{"compound": "the second intermediate in the aqueous cleavage of the Si-N bond of Si(NHSiH3)3-NH2 (a cluster model of silicon nitride) by F⁻", "system": "3 further explicit waters, etchant at 1 mol/L, associative path; at this point: adduct", "method": "ωB97M-V/SMD//B3LYP-D4", "Si-N Wiberg bond order (bond to the leaving group)": 0.46, "IAO net charge q(Si) of the central atom [e]": 1.74, "IAO charge on the leaving N [e]": -0.78, "WBI(Si–F, new bond)": 0.42}
{"compound": "second transition state in the aqueous cleavage of the Si-N bond of Si(NH2)3-NH2 (a cluster model of silicon nitride) by HF2⁻ with NH4⁺", "system": "3 further explicit waters, etchant at 1 mol/L, its parts already together, associative path; at this point: H transfer", "method": "ωB97M-V/SMD//B3LYP-D4", "Si-N Wiberg bond order (bond to the leaving group)": 0.60, "IAO net charge q(Si) of the central atom [e]": 1.78, "IAO charge on the leaving N [e]": -0.89}
{"compound": "first intermediate in the aqueous cleavage of the Si-N bond of SiF2-NH in the ring SiF2NH(SiH2NH)2 (a cluster model of silicon nitride) by water", "system": "3 further explicit waters, in pure water, associative path; at this point: adduct", "method": "ωB97M-V/SMD//B3LYP-D4", "Si-N Wiberg bond order (bond to the leaving group)": 0.76, "IAO net charge q(Si) of the central atom [e]": 1.89, "IAO charge on the leaving N [e]": -1.20, "WBI(Si–O, new bond)": 0.35}
{"compound": "first transition state in the aqueous cleavage of the Si-N bond of Si(NHSiH3)3-NH2 (a cluster model of silicon nitride) by F⁻", "system": "3 further explicit waters, etchant at 1 mol/L, associative path; at this point: Si-F forms", "method": "ωB97M-V/SMD//B3LYP-D4", "Si-N Wiberg bond order (bond to the leaving group)": 0.73, "IAO net charge q(Si) of the central atom [e]": 1.72, "IAO charge on the leaving N [e]": -0.99, "Si-F WBO (bond being formed)": 0.20}
{"compound": "tenth transition state in the aqueous cleavage of the Si-N bond of Si(NH2)3-NHSi(OH)3 (a cluster model of silicon nitride) by water (helped by H3PO4)", "system": "3 further explicit waters, etchant at 1 mol/L, associative path; at this point: Si-N breaks", "method": "ωB97M-V/SMD//B3LYP-D4", "Si-N Wiberg bond order (bond to the leaving group)": 0.10, "IAO net charge q(Si) of the central atom [e]": 1.80, "IAO charge on the leaving N [e]": -1.03}
{"compound": "intermediate IM2 in the attack of HF on Si(NH₂)₃-NHBH₂ (a molecular model of SiBN) leading to Si–N cleavage in water", "system": "3 further explicit waters, etchant at 1 mol/L, associative path; at this point: adduct", "method": "ωB97M-V/SMD//B3LYP-D4", "Si-N Wiberg bond order (bond to the leaving group)": 0.58, "IAO net charge q(Si) of the central atom [e]": 1.77, "IAO charge on the leaving N [e]": -0.90}
{"compound": "the fourth transition state in the aqueous cleavage of the Si-N bond of SiF3-NHSiH3 (a cluster model of silicon nitride) by water (helped by ethylenediamine)", "system": "3 further explicit waters, etchant at 1 mol/L, associative path; at this point: H transfer", "method": "ωB97M-V/SMD//B3LYP-D4", "Si-N Wiberg bond order (bond to the leaving group)": 0.43, "IAO net charge q(Si) of the central atom [e]": 1.98, "IAO charge on the leaving N [e]": -0.95}
{"compound": "first saddle point on the pathway for aqueous-phase Si–N cleavage by HF in a Si(OH)₃–N(SiH₃)₂ cluster representing silicon nitride", "system": "3 further explicit waters, etchant at 1 mol/L, associative path; at this point: Si-F forms and 2 H transfers", "method": "ωB97M-V/SMD//B3LYP-D4", "Si-N Wiberg bond order (bond to the leaving group)": 0.71, "IAO net charge q(Si) of the central atom [e]": 1.86, "IAO charge on the leaving N [e]": -1.33, "Si-F WBO (bond being formed)": 0.26}
{"compound": "third transition state in the aqueous cleavage of the Si-N bond of Si(NH2)(OH)2-NHSiH3 (a cluster model of silicon nitride) by F⁻", "system": "3 further explicit waters, etchant at 1 mol/L, associative path; at this point: H transfer", "method": "ωB97M-V/SMD//B3LYP-D4", "Si-N Wiberg bond order (bond to the leaving group)": 0.33, "IAO net charge q(Si) of the central atom [e]": 1.83, "IAO charge on the leaving N [e]": -0.96}
{"compound": "the second transition state in the aqueous cleavage of the Si-N bond of Si(NH2)2(OH)-NHSiH3 (a cluster model of silicon nitride) by HO2⁻ (keeping its O-O bond)", "system": "3 further explicit waters, etchant at 1 mol/L, associative path; at this point: H transfer", "method": "ωB97M-V/SMD//B3LYP-D4", "Si-N Wiberg bond order (bond to the leaving group)": 0.48, "IAO net charge q(Si) of the central atom [e]": 1.73, "IAO charge on the leaving N [e]": -1.05}
{"compound": "transition state 2 for aqueous-phase rupture of the Si–N bond by H₂O with NH₃ assistance in a Si(OH)₃-N(SiH₃)₂ cluster representing silicon nitride", "system": "3 further explicit waters, etchant at 1 mol/L, associative path; at this point: Si-N breaks and H transfer", "method": "ωB97M-V/SMD//B3LYP-D4", "Si-N Wiberg bond order (bond to the leaving group)": 0.45, "IAO net charge q(Si) of the central atom [e]": 1.82, "IAO charge on the leaving N [e]": -1.22}
{"compound": "intermediate in the aqueous cleavage of the Si-N bond of Si(OH)3-NH2 (a cluster model of silicon nitride) by two HF", "system": "3 further explicit waters, etchant at 1 mol/L, its parts already together, associative path; at this point: adduct", "method": "ωB97M-V/SMD//B3LYP-D4", "Si-N Wiberg bond order (bond to the leaving group)": 0.44, "IAO net charge q(Si) of the central atom [e]": 1.92, "IAO charge on the leaving N [e]": -0.77, "WBI(Si–F, new bond)": 0.52}